Calculated properties

Calculations on the reaction SiH2Cl2(g) → SiH2Cl* + Cl* (dissociative adsorption) at the two atoms of the upper terrace's last dimer (bare Si and bare Si) on otherwise H-covered Si(001)-2×1 with rebonded SB steps (4.73 nm² cell) with HSE06-D3(BJ)//r²SCAN+rVV10 (remark: not checked against measurements) yield an E_ads before reaction (negative = bound) of -0.44 eV and an energy change on going from the separated reactants to the product of -2.45 eV.